Computed values

Within LAK on r2SCAN geometries, a Zn atom (bonded to 4 O at 1.91 to 2.03 Å) (the highest in coupling of 3 such) in amorphous indium zinc oxide with an atomic In:Zn ratio of 1:5 (melt-quench model no. 4, without defects) (remark: such values missed their lab check; a learned potential made the glass) is found to have a ⁶⁷Zn quadrupole coupling constant (C_Q) of 26.4 MHz.
A Zn atom (bonded to 3 O; to 4 O without the defect; 1.86 Å from the defect) at an O vacancy (charge 0; the missing O was bonded to 1 In, 1 Ga and 2 Zn; nearest metals In at 1.7 Å, Zn at 1.9 Å, Zn at 2.2 Å, Ga at 2.6 Å and In at 3.6 Å) in amorphous indium gallium zinc oxide with an atomic ratio of In:Ga:Zn = 3:2:1 was studied in r2SCAN (remark: such values missed their lab check; a learned potential made the glass; includes a lasting rearrangement of the glass), where its ⁶⁷Zn quadrupole coupling constant (C_Q) equals 20.6 MHz and its quadrupolar asymmetry parameter ηQ equals 0.71.
Within HSE06 on r2SCAN geometries, a Zn atom (bonded to 4 O; 3.84 Å from the defect) (the lower in coupling of 2 such) at an O vacancy (charge 0; the missing O was bonded to 4 Zn; nearest metals Zn at 1.5 Å, Zn at 1.6 Å, Zn at 1.9 Å, Zn at 2.2 Å and Zn at 3.1 Å) in amorphous gallium zinc oxide with an atomic Ga:Zn ratio of 1:2 (remark: such values missed their lab check; a learned potential made the glass) is found to have a ⁶⁷Zn quadrupole coupling constant (C_Q) of 24.6 MHz.
A Zn atom (neighbours O at 1.90, 2.01 and 2.05 Å; H at 1.62 Å; nearest metal Zn at 2.97 Å; 1.62 Å from the defect) at an O vacancy holding one H (charge -1; as H on metal; the missing O was bonded to 2 In and 1 Zn; nearest metals Zn at 1.9 Å, In at 2.1 Å, In at 2.2 Å, Zn at 2.6 Å and Zn at 2.9 Å) in amorphous indium zinc oxide with an atomic In:Zn ratio of 1:3 was studied in LAK on r2SCAN geometries (remark: such values missed their lab check; a learned potential made the glass; it may ionize in a larger cell; metals trap two of the electrons, and in HSE06 such forms are almost never as stable as charge +1), where its ⁶⁷Zn quadrupole coupling constant (C_Q) equals -24.3 MHz and its quadrupolar asymmetry parameter ηQ equals 0.15.